First-principles data

| compound | space group | theory | calculated band-gap energy [eV] |
|---|---|---|---|
| Zn(SeCN)2 | P212121 | r²SCAN | 4.0 |